DFT results

| compound | symmetry | theory | result |
|---|---|---|---|
| CsHg4As3 | P4/mmm | DFT (r2SCAN) | magnetic moment per atom 0.00 μB/atom |
| GdPaPt2 | Pmmn | DFT (r2SCAN) | ΔE_f -0.99 eV per atom |